* BaMn2O4(O2)2 [Fddd]: r²SCAN E_form -1.60 eV atom⁻¹